Al6Pt4La in P-6m2, #187 was studied in DFT-r2SCAN, where its bare intraband plasma frequency ħω_p equals 4.70 eV, its lowest unscreened intraband plasma energy over electric-field directions equals 3.80 eV, its lowest plasmon excitation energy equals 16.19 eV, its −ε1/ε2 at 633 nm equals 0.29, its solar absorptance of an opaque sample equals 38 % and its luminous transmittance of a 10 nm thick film equals 32 %.
GaZrY2N in P4/mmm, #123 was studied in DFT-r2SCAN, where its bare intraband plasma frequency ħω_p equals 3.36 eV, its lowest plasmon excitation energy equals 14.27 eV, its solar absorptance of an opaque sample equals 49 %, its luminous transmittance of a 10 nm thick film equals 19 %, its hyperbolic spectral bandwidth Δ(ħω) equals 0.00 eV and its mean imaginary dielectric constant ε₂ due to interband transitions at wavelengths of 800 to 2500 nm equals 14.
Within DFT-r2SCAN, In5IrLa3 in P-62m, #189 is found to have a bare intraband plasma frequency ħω_p of 2.50 eV, a lowest unscreened intraband plasma energy over electric-field directions of 1.86 eV, a lowest plasmon excitation energy of 12.19 eV, a solar absorptance of an opaque sample of 46 %, a luminous transmittance of a 10 nm thick film of 21 % and a hyperbolic spectral bandwidth Δ(ħω) of 0.00 eV.
Pd4Mg2Ca3 in C2/m, #12 was studied in DFT-r2SCAN, where its bare intraband plasma frequency ħω_p equals 4.72 eV, its lowest unscreened intraband plasma energy over electric-field directions equals 3.90 eV, its lowest plasmon excitation energy equals 7.34 eV, its −ε1/ε2 at 633 nm equals 0.69, its solar absorptance of an opaque sample equals 35 % and its luminous transmittance of a 10 nm thick film equals 47 %.
Within DFT-r2SCAN, Hg3PdCs in Pm-3m, #221 is found to have a bare intraband plasma frequency ħω_p of 4.65 eV, a −ε1/ε2 at 633 nm of 0.33, a solar absorptance of an opaque sample of 43 %, a luminous transmittance of a 10 nm thick film of 55 % and a mean imaginary dielectric constant ε₂ due to interband transitions at wavelengths of 800 to 2500 nm of 12.
IrNbTi2 in P42/mmc, #131 was studied in DFT-r2SCAN, where its bare intraband plasma frequency ħω_p equals 4.05 eV, its lowest unscreened intraband plasma energy over electric-field directions equals 3.65 eV, its lowest plasmon excitation energy equals 13.48 eV, its −ε1/ε2 at 633 nm equals 0.16, its solar absorptance of an opaque sample equals 36 % and its luminous transmittance of a 10 nm thick film equals 15 %.
TaWMoMn in F-43m was studied in DFT-r2SCAN, where its bare intraband plasma frequency ħω_p equals 3.26 eV, its lowest plasmon excitation energy equals 15.88 eV, its −ε1/ε2 at 633 nm equals 0.03, its solar absorptance of an opaque sample equals 37 %, its luminous transmittance of a 10 nm thick film equals 12 % and its mean imaginary dielectric constant ε₂ due to interband transitions at wavelengths of 800 to 2500 nm equals 42.
Within DFT-r2SCAN, Sc3Ni2Si3 in Cmcm is found to have a bare intraband plasma frequency ħω_p of 2.62 eV, a lowest unscreened intraband plasma energy over electric-field directions of 2.01 eV, a lowest plasmon excitation energy of 16.95 eV, a solar absorptance of an opaque sample of 49 %, a luminous transmittance of a 10 nm thick film of 28 % and a hyperbolic spectral bandwidth Δ(ħω) of 0.00 eV.
Sc2Co2Si in Immm was studied in DFT-r2SCAN, where its bare intraband plasma frequency ħω_p equals 3.46 eV, its lowest unscreened intraband plasma energy over electric-field directions equals 1.98 eV, its lowest plasmon excitation energy equals 16.15 eV, its solar absorptance of an opaque sample equals 45 %, its luminous transmittance of a 10 nm thick film equals 23 % and its hyperbolic spectral bandwidth Δ(ħω) equals 0.00 eV.
LaYPtCu in Amm2 was studied in DFT-r2SCAN, where its bare intraband plasma frequency ħω_p equals 4.15 eV, its lowest unscreened intraband plasma energy over electric-field directions equals 3.41 eV, its lowest plasmon excitation energy equals 11.79 eV, its −ε1/ε2 at 633 nm equals 0.28, its solar absorptance of an opaque sample equals 42 % and its luminous transmittance of a 10 nm thick film equals 40 %.
Within DFT-r2SCAN, Nb6Ni16Ge7 in Fm-3m is found to have a bare intraband plasma frequency ħω_p of 1.80 eV, a lowest plasmon excitation energy of 19.61 eV, a −ε1/ε2 at 633 nm of 0.03, a solar absorptance of an opaque sample of 41 %, a luminous transmittance of a 10 nm thick film of 19 % and a mean imaginary dielectric constant ε₂ due to interband transitions at wavelengths of 800 to 2500 nm of 45.
TaCoAl2 in P4/mmm was studied in DFT-r2SCAN, where its bare intraband plasma frequency ħω_p equals 4.17 eV, its lowest unscreened intraband plasma energy over electric-field directions equals 2.95 eV, its lowest plasmon excitation energy equals 19.89 eV, its solar absorptance of an opaque sample equals 43 %, its luminous transmittance of a 10 nm thick film equals 25 % and its hyperbolic spectral bandwidth Δ(ħω) equals 0.00 eV.
Within DFT-r2SCAN, RhPd3Pt4 in I4/mmm is found to have a bare intraband plasma frequency ħω_p of 6.23 eV, a lowest unscreened intraband plasma energy over electric-field directions of 5.68 eV, a −ε1/ε2 at 633 nm of 1.0, a solar absorptance of an opaque sample of 20 %, a luminous transmittance of a 10 nm thick film of 17 % and a hyperbolic spectral bandwidth Δ(ħω) of 0.00 eV.
Within DFT-r2SCAN, CeK3F8 in Pm-3m, #221 is found to have a bare intraband plasma frequency ħω_p of 0.60 eV, a lowest plasmon excitation energy of 0.80 eV, a solar absorptance of an opaque sample of 94 %, a luminous transmittance of a 10 nm thick film of 94 % and a mean imaginary dielectric constant ε₂ due to interband transitions at wavelengths of 800 to 2500 nm of 0.82.
ZnTaTi in Cmme, #67 was studied in DFT-r2SCAN, where its bare intraband plasma frequency ħω_p equals 4.59 eV, its lowest unscreened intraband plasma energy over electric-field directions equals 3.41 eV, its lowest plasmon excitation energy equals 17.69 eV, its −ε1/ε2 at 633 nm equals 0.05, its solar absorptance of an opaque sample equals 37 % and its luminous transmittance of a 10 nm thick film equals 24 %.
Within DFT-r2SCAN, Ga4Au3AgSr2 in P-4m2, #115 is found to have a bare intraband plasma frequency ħω_p of 4.98 eV, a lowest unscreened intraband plasma energy over electric-field directions of 3.27 eV, a lowest plasmon excitation energy of 11.67 eV, a −ε1/ε2 at 633 nm of 0.68, a solar absorptance of an opaque sample of 30 % and a luminous transmittance of a 10 nm thick film of 28 %.